Simulation summary

PBE (216 sites) and PyCCE gives NV⁻ in diamond with back Si at (+0.1, +0.1, 0)% strain, 0.52% ¹³C and 6% ²⁹Si a contact coupling a of ¹³C at C1 of 129 MHz, a nuclear memories per centre of 0.234, a Ramsey time T2* of 3.65 µs and a Hahn-echo time T2 of 1.86 ms.